Simulation summary

Ag2CdSiSe3S in Cm by r2SCAN+rVV10 shifted to the HSE06 gap -> refractive index at 589 nm for light polarized at 5° to a 2.70, refractive index along the b axis at 589 nm 2.77, refractive index at 589 nm nearly normal to the ab plane 2.90